At the RPBE level, tantalum at the (10-11)[1-210] symmetric tilt grain boundary in hcp ruthenium (one solute per 0.66 nm² of boundary area) (remark: the same calculation in r2SCAN missed its lab check) shows a solute binding energy at the most stable site relative to a substitutional site in bulk Ru, negative if bound of -0.35 eV.